Simulation summary

| Compound | System | Theory | Remark | ΔE relative to the polar Pca2_1 phase [meV per formula unit] |
|---|---|---|---|---|
| Al/Nb co-doped tetragonal HfO₂ (P42/nmc) with 6.25% Al and 6.25% Nb on the cation sites | stress-free, Hf₂₈Al₂Nb₂O₆₄ SQS supercell, one configuration | r²SCAN+rVV10 | this method missed its lab check; the tetragonal cell is distorted, and is tetragonal only on average | 26.7 |
| monoclinic (P21/c) ZrO2 with Al on 12.5% of the cation sites and compensating vacancies on 3.12% of the O sites | stress-free, one quasi-random Zr28Al4O62 cell | DFT (r2SCAN) | not checked against measurements; the polar phase is strongly distorted | -23.7 |
| lutetium and niobium co-doped ZrO₂, monoclinic P21/c polymorph, 3.12% and 3.12% of cation sites respectively | stress-free, Zr₃₀LuNbO₆₄ SQS supercell, one configuration | DFT (PBEsol) | not checked against measurements | -51.2 |
| nonpolar orthorhombic Pbcn HfO₂ co-doped with 6.25% La on the cation sublattice and 3.12% F on the anion sublattice | stress-free, Hf₃₀La₂O₆₂F₂ SQS supercell, one configuration | HSE06 on r²SCAN+rVV10 geometries | not checked against measurements | -7.8 |
| monoclinic (P21/c) HfO2 with Ti on 9.38% of the cation sites | stress-free, one quasi-random Hf29Ti3O64 cell | DFT (PBEsol) | not checked against measurements | -66.1 |
| antipolar Pbca ZrO₂ doped with 6.25 cat.% Si that successively fills adjacent cation planes perpendicular to the b axis of the polar phase | Zr₃₀Si₂O₆₄ cell at its equilibrium lattice parameters | DFT (LDA) | not checked against measurements | 3.3 |
| tetragonal (P42/nmc) ZrO₂ co-doped with Al on 6.25% and Y on 6.25% of the cation sites, with compensating vacancies on 3.12% of the O sites | stress-free, Zr₂₈Al₂Y₂O₆₂ SQS supercell, one configuration | DFT (PBEsol) | the same calculation in r2SCAN+rVV10 missed its lab check; a more distorted form of the stress-free polar phase is lower | -54.0 |
| ZrO₂ with the monoclinic P21/c structure, Ca acceptors on 3.12% of the cation sublattice, O-site vacancies (1.56%) providing charge compensation | stress-free, Zr₃₁CaO₆₃ SQS supercell, one configuration | HSE06 on r²SCAN+rVV10 geometries | not checked against measurements | -57.9 |
| antipolar orthorhombic Pbca HfO₂ with an uncompensated oxygen-vacancy concentration of 4.69% of O sites | Hf₃₂O₆₁ cell at its equilibrium lattice parameters | DFT (LDA) | not checked against measurements | -19.7 |
| antipolar orthorhombic (Pbca) ZrO2 with Yb on 12.5% of the cation sites and compensating vacancies on 3.12% of the O sites | stress-free, one quasi-random Zr28Yb4O62 cell | r²SCAN+rVV10 | not checked against measurements | -10.8 |
| antipolar orthorhombic ZrO₂ (space group Pbca) in which yttrium and gallium substitute for 6.25% and 6.25% of the cations, respectively, and 3.12% of the oxygen sites are left empty to compensate | stress-free, Zr₂₈Y₂Ga₂O₆₂ SQS supercell, one configuration | DFT (r2SCAN) | not checked against measurements | 7.2 |
| antipolar orthorhombic (Pbca) ZrO2 with La on 3.12% of the cation sites, Ga on 3.12% of the cation sites and compensating vacancies on 1.56% of the O sites | stress-free, one quasi-random Zr30LaGaO63 cell | r²SCAN+rVV10 | not checked against measurements | -16.7 |
| non-polar orthorhombic (Pbcn) HfO2 with Pb on 3.12% of the cation sites and compensating vacancies on 1.56% of the O sites | stress-free, one quasi-random Hf31PbO63 cell | DFT (r2SCAN) | not checked against measurements | 27.9 |
| monoclinic (P21/c) HfO2 with Y on 3.12% of the cation sites and Nb on 3.12% of the cation sites | stress-free, one quasi-random Hf30YNbO64 cell | r²SCAN+rVV10 | not checked against measurements | -40.5 |
| monoclinic (P21/c) ZrO2 with Gd on 12.5% of the cation sites and Nb on 12.5% of the cation sites | stress-free, one quasi-random Zr24Gd4Nb4O64 cell | DFT (LDA) | not checked against measurements | -17.6 |
| antipolar orthorhombic (Pbca) ZrO2 with Sn on 3.12% of the cation sites | stress-free, one quasi-random Zr31SnO64 cell | DFT (PBEsol) | not checked against measurements | -10.5 |